Simulation summary

InGa3P3Sb in Pm, Pb substituting for In, 1 in 4 by DFT-r2SCAN (remark: doubtful) => substitution energy 1.6 eV
BaAu2GeTe4 in I222, Sn substituting for Ge, 1 in 4 by DFT-HSE06 (remark: doubtful: it includes the strain energy of another functional's geometry) => substitution energy -0.3 eV
tetragonal Hg7STe6 in #119, copper at the mercury position (Cu_Hg) (site 4 of 4), 1-in-14 replacement by DFT-HSE06 => substitution energy 0.5 eV
fergusonite YNbO4 in C2/c, Mn substituting for Nb, 1 in 4 by mBEEF (remark: doubtful: it includes the strain energy of another functional's geometry) => substitution energy 5.4 eV
TiAl2 in Cmmm, Sb substituting for Ti, 1 in 12 by DFT-PBEsol => substitution energy 2.5 eV
orthorhombic Ba2CuO3 in #71, antimony at the copper position (Sb_Cu), 1-in-5 replacement by DFT-r2SCAN => substitution energy -0.6 eV
chalcopyrite CuInS2 in I-42d, As substituting for In, 1 in 8 by DFT-PBEsol => substitution energy 2.0 eV
WSnS2Se2 in P-6m2, In substituting for Sn, 1 in 4 by r2SCAN+D3(BJ) => substitution energy -0.5 eV
tetragonal Ga2MoTi3 in #123, aluminum at the gallium position (Al_Ga), 1-in-8 replacement by DFT-HSE06 => substitution energy 0.2 eV
NiB in Cmcm, Sn substituting for Ni, 1 in 12 by DFT-r2SCAN => substitution energy 5.4 eV
cubic CoNiSnZr in #216, iridium at the cobalt position (Ir_Co), 1-in-8 replacement by SevenNet-l3i5 (machine-learned potential) => substitution energy -0.2 eV
cubic AlCo2Mn in #225, iron at the manganese position (Fe_Mn), 1-in-8 replacement by DFT-r2SCAN => substitution energy -0.2 eV